DFT results

crystal  symmetry  method  result
Bi₂Sr₃  R-3, rhombohedral  r²SCAN+rVV10  elastic constant (C15) -0.3 GPa
BaTeSe3  P21/c  r²SCAN+rVV10  volume 30.1 Å³ per atom
Pb₄BaS₅  Immm, orthorhombic  r²SCAN+rVV10 shifted to the HSE06 gap  refractive index at long wavelengths 3.22; electronic permittivity 10.4; refractive index at 589 nm 3.89; birefringence at long wavelengths 0.134; birefringence at 589 nm 0.296; onset of direct absorption at 1 per μm 1.71 eV
BiCo₂Zr₅  I4/mcm, tetragonal  r2SCAN  electrons per atom (filled shells, Bi 6p) 3.7; band centre from the Fermi level (filled shells, Bi 6p) -3.43 eV
InAuZr₂  P4/mmm, tetragonal  r2SCAN  plasma frequency 4.62 eV; rms Fermi velocity 4.81 ×10⁵ m/s; resistivity times mean free path 12.1 ×10⁻¹⁶ Ω m²; lowest plasma frequency 3.63 eV; highest plasma frequency 5.05 eV; resistivity times mean free path along best axis 9.83 ×10⁻¹⁶ Ω m²
CsCl-type CdTm  Pm-3m, cubic  r2SCAN  mean Bader basin volume (Tm) 18.4 Å³; mean Bader basin volume (Cd) 30.9 Å³
IrSnS₄  C2/m, monoclinic  r²SCAN+rVV10  states at the Fermi level per eV per atom of its element (Sn 5s) 0.014; states at the Fermi level per eV per atom of its element (Sn 5p) 0.080; states at the Fermi level per eV per atom of its element (Ir 5d) 1.52; states at the Fermi level per eV per atom of its element (S 3p) 0.76
MgTlKBr₄  P2₁/m, monoclinic  HSE06  computed least direct gap 5.14 eV; computed band gap with spin-orbit coupling 4.68 eV; computed least direct gap with spin-orbit coupling 4.78 eV
Bi₂HgBaK₂  Pmc2₁, orthorhombic  r²SCAN+rVV10  electrons per atom (filled shells, K 3p) 6.0; band centre from the Fermi level (filled shells, K 3p) -15.18 eV; electrons per atom (filled shells, Ba 5p) 6.0; band centre from the Fermi level (filled shells, Ba 5p) -13.66 eV; electrons per atom (filled shells, Hg 5d) 10; band centre from the Fermi level (filled shells, Hg 5d) -7.05 eV
GaZn₂NaSe₄  I-42m, tetragonal  r²SCAN+rVV10  nearest neighbours (Ga–Se) 2.40 Å; nearest neighbours (Zn–Se) 2.48 Å; nearest neighbours (Na–Se) 2.72 Å
UBi₂Cs₂S₆  C2/m, monoclinic  r²SCAN+rVV10  mean Bader basin volume (Cs) 37.7 Å³; mean Bader basin volume (Bi) 22.2 Å³; mean Bader basin volume (U) 19.9 Å³; mean Bader basin volume (S) 32.5 Å³
NbRh2Ir  P4/mmm  r2SCAN  field gradient Vzz (Nb) 1.47 ×10²¹ V/m²; field gradient's asymmetry (Nb) 0.00; quadrupole coupling size (Nb) 11.4 MHz; highest NQR line (Nb) 1.89 MHz; field gradient Vzz (Rh) -2.37 ×10²¹ V/m²; field gradient's asymmetry (Rh) 0.73
Cr₂FeCsO₈  P-3, trigonal  HSE06  computed least direct gap 3.30 eV
AuPtLa₂Ge₄  Amm2, orthorhombic  r2SCAN  reflectance (450 nm) 48 %; reflectance (550 nm) 51 %; reflectance (633 nm) 52 %; reflectance (650 nm) 52 %
LaNi5Si2  Immm  r2SCAN  absorption of a small sphere in water (400 to 700 nm) 20 μm²/μm³; absorption of a small sphere in water (700 to 1350 nm) 4.6 μm²/μm³
InNiTb  P-62m, hexagonal  r2SCAN  electrons per atom (filled shells, In 5p) 2.3; band centre from the Fermi level (filled shells, In 5p) -2.45 eV
Zn3Ga  P21/m  r2SCAN  width of hyperbolic range 0.00 eV; mean interband ε2 from 800 to 2500 nm 33
Ga₂Ag₇  P-31m, trigonal  r2SCAN  interband ε2 (3 eV) 5.7; interband ε2 (5 eV) 3.1
ScCs₃O₃  P2₁/c, monoclinic  r²SCAN+rVV10  electrons per atom (filled shells, Cs 5p) 5.9; band centre from the valence band top (filled shells, Cs 5p) -7.80 eV; electrons per atom (filled shells, Sc 3d) 1.4; band centre from the valence band top (filled shells, Sc 3d) -1.23 eV; electrons per atom (filled shells, O 2p) 5.2; band centre from the valence band top (filled shells, O 2p) -0.86 eV
LiMnC₂O₆  P-1, triclinic  r²SCAN+U  computed least direct gap 1.53 eV
YbRhGe  Pnma  r2SCAN  formation energy -0.92 eV per atom
FeNaRbBr₄  P2₁, monoclinic  r²SCAN+U+rVV10  electron density of states mass 23 m_e; effective density of conduction states at 300 K 2.8e+21 per cm³; distance to the next conduction band of its spin 0.16 eV; hole mass 11 m_e; hole density of states mass 8.6 m_e; effective density of valence states at 300 K 6.3e+20 per cm³
NbCu₃Se₂S₂  Cmm2, orthorhombic  r2SCAN  bulk over shear modulus 1.55; longitudinal sound speed 3.97 km/s; transverse sound speed 2.34 km/s; mean sound speed 2.59 km/s; Debye temperature 277 K; minimum lattice thermal conductivity 0.62 W/(m K)
Nb₂YCaO₇  Imma, orthorhombic  r2SCAN  formation energy -3.24 eV per atom
Ag₂Mg₅Ca  Immm, orthorhombic  r2SCAN  width of hyperbolic range 0.00 eV; mean interband ε2 from 800 to 2500 nm 39
Ni₇La₃Ge₄  C2/m, monoclinic  r2SCAN  absorption of a small sphere in water (400 to 700 nm) 17 μm²/μm³; absorption of a small sphere in water (700 to 1350 nm) 4.9 μm²/μm³
Ga₂Pd₃Sc  P6₃/mmc, hexagonal  r2SCAN  bulk modulus 139 GPa
Bi₂Pd₃Sb  Cmcm, orthorhombic  r2SCAN  electrons per atom (filled shells, Pd 4d) 9.3; band centre from the Fermi level (filled shells, Pd 4d) -3.26 eV; electrons per atom (filled shells, Bi 6s) 1.8; band centre from the Fermi level (filled shells, Bi 6s) -11.02 eV; electrons per atom (filled shells, Bi 6p) 3.1; band centre from the Fermi level (filled shells, Bi 6p) -3.26 eV
PuMnBa₂S₅  Cmc2₁, orthorhombic  r²SCAN+rVV10  sizes of spin moments (with spin-orbit coupling, Mn) 3.98 μB; sizes of spin moments (with spin-orbit coupling, Pu) 3.81 μB
Sn₂S₃  P2₁/m, monoclinic  r²SCAN+rVV10  gap slope with pressure -190 meV/GPa; computed gap slope with log volume 4.37 eV; computed least direct gap slope with log volume 3.59 eV; hydrostatic bulk modulus 23.0 GPa
NiSn4  Fddd  r2SCAN  computed band gap with spin-orbit coupling 0.00 eV
Al₃ZnLa₄  P4/mmm, tetragonal  r2SCAN  wavelength (dip in reflectance) 610 nm; reflectance (dip in reflectance) 56 %